When orthorhombic ordered Ba1.5Sr0.5Zn4AlSn3 (Fmm2) is calculated with r²SCAN+SOC (remark: doubtful: it includes the strain energy of another functional's geometry), the energy relative to the composition-weighted average of Ba2Zn4AlSn3 and Sr2Zn4AlSn3 in their P-4m2 forms is 2.478 meV/atom.